compound & space group & system & method & remark & binding energy to the dislocation (positive if they attract, Fermi level 0.48 eV above the valence band) [eV] & binding energy to the dislocation (positive if they attract, Fermi level 2.4 eV above the valence band) [eV] \\
\hline
SiC & P63mc & Cr on Si's site at the Si core of the basal 90° Shockley partial, 4H polytype, Burgers vector 1/3⟨1-100⟩, line along ⟨11-20⟩, glide plane (0001), core structure: glide set, with the double-period reconstruction, one defect per 12.3 Å of line & r2SCAN & this method missed its lab check in Si & 1.13 & 1.25 \\